Computed values

[HSE06 + spin-orbit coupling] InP/Hg0.125Zn0.1875Mg0.6875Se on InP(110) (remark: this method failed a lab check: barrier for electrons): electron barrier from the first layer into the second = 0.160 eV
[r2SCAN+rVV10 with HSE06 band edges] I-4 ZnGa2Te4(100) on Fd-3m Si(100): valence offset (film less substrate) = 0.116 eV, conduction offset (film less substrate) = 0.540 eV
[r2SCAN+rVV10] Mo2N(101) (I41/amd) grown on CdZnTe2(100) (P-4m2) [zincblende (110)]: shortest distance across = 2.61 Å, interface dipole = -0.641 eV
[r2SCAN] RhSi (P21/c): bulk modulus = 193 GPa
[r2SCAN+rVV10 with HSE06 band edges] Pm-3m NiAl(110) on Fm-3m CaO(100) (remark: this method failed a lab check: a barrier's change between two metals on one substrate): electron barrier = 2.43 eV, hole barrier = 2.88 eV
[r2SCAN+rVV10] Ni3Si(111) (Pm-3m) grown on MoSe2(0001) (P63/mmc) (remark: this method failed a lab check: work of separation): work of separation = 1.06 J/m²
[r2SCAN+rVV10] TlSe(100) (I4/mcm) grown on Ge(111) (Fd-3m): work of separation = 1.15 J/m², shortest distance across = 2.36 Å, interface dipole = 0.258 eV
[r2SCAN+rVV10] CaO(100) (Fm-3m) grown on TiO2(100) (P42/mnm): work of separation = 0.387 J/m², shortest distance across = 2.56 Å, interface dipole = -1.04 eV
[r2SCAN+rVV10] Ru2Si(010) (Pnma) grown on Cu(110) (Fm-3m), lattice match 4: work of separation = 3.48 J/m², shortest distance across = 2.24 Å, contact potential = 0.316 eV
[r2SCAN+rVV10] Ir2P(111) (Fm-3m) grown on RuGa2(001) (Fddd) (remark: this method failed a lab check: work of separation): work of separation = 3.68 J/m²
[r2SCAN+rVV10] PrHg(110) (Pm-3m) grown on La2O2Te(103) (I4/mmm) (remark: this method failed a lab check: work of separation): work of separation = 1.01 J/m²
[r2SCAN+rVV10 with HSE06 band edges] InNbO4(010) (P2/c)/CaWO4(112) (I41/a): valence offset (film less substrate) = 0.0331 eV, conduction offset (film less substrate) = -0.679 eV
[r2SCAN+rVV10 with HSE06 band edges] Fm-3m Li2Se(110) on F-43m AlSb(110): valence offset (film less substrate) = -2.12 eV, conduction offset (film less substrate) = -0.00243 eV
[r2SCAN+rVV10] C2/m TaAs2(10-1) on R-3m Ba3P2O8(01-15): shortest distance across = 2.13 Å, interface dipole = 0.706 eV
[r2SCAN+rVV10] HgCdTe2(100) (P-4m2) [zincblende (110)] grown on HfSiO4(101) (I41/amd): work of separation = 0.464 J/m², shortest distance across = 2.35 Å, interface dipole = 0.343 eV
[r2SCAN+rVV10 with HSE06 band edges] SrO(100) (Fm-3m)/PbSe(110) (Fm-3m): valence offset (film less substrate) = -1.53 eV, conduction offset (film less substrate) = 2.93 eV
[r2SCAN+rVV10] ScN(100) (Fm-3m) grown on Si(111) (Fd-3m): shortest distance across = 1.79 Å
[r2SCAN+rVV10] Y3TaO7(110) (C2221) grown on SnSb2Te4(0001) (R-3m): work of separation = 0.405 J/m², shortest distance across = 2.66 Å, interface dipole = 0.197 eV
[r2SCAN+rVV10] InGaSb2(100) (P-4m2) [zincblende (110)] grown on ZnSiAs2(110) (I-42d): work of separation = 0.790 J/m², shortest distance across = 2.39 Å, interface dipole = -0.579 eV
[r2SCAN+rVV10 with HSE06 band edges] Pd(100) (Fm-3m)/CdSe(100) (F-43m) stack (remark: this method failed a lab check: a barrier's change between two metals on one substrate): electron barrier = 0.513 eV, hole barrier = 0.877 eV; vs experiment: Pd on CdSe: Schottky barrier for electrons 0.42 eV (n-type)
[r2SCAN+rVV10 with HSE06 band edges] RuP2(010) (Pnnm)/SrZrN2(10-14) (R-3m): valence offset (film less substrate) = -0.00492 eV, conduction offset (film less substrate) = -0.106 eV
[r2SCAN+rVV10] Ta4AlC3(0001) (P63/mmc) grown on SnO2(100) (P42/mnm): shortest distance across = 2.02 Å, interface dipole = -0.998 eV
[r2SCAN+rVV10 with HSE06 band edges] Fd-3m ZnGa2O4(111) on P63/mmc K3Bi(0001): valence offset (film less substrate) = -3.50 eV, conduction offset (film less substrate) = 0.752 eV
[r2SCAN+rVV10] MoP(10-10) (P-6m2) grown on GaN(10-10) (P63mc) (remark: this method failed a lab check: work of separation): work of separation = 1.74 J/m²